First-principles data

crystal & symmetry & system & theory & theoretical energy gap [eV] \\
\hline
Ta2SnSe4 (100) & Imm2 & 8.5 Å thick layer & hybrid DFT (HSE06) & 0.0 \\